First-principles data

crystal	space group	system	theory	calculated lowest direct bandgap [eV]
Ga₅P₂AsSb₂	I4̄m2	-	SCAN0	1.726
ZnCdSn2P3As	P1	+2% biaxial strain in the (001) plane	DD-r²SCANH	0.990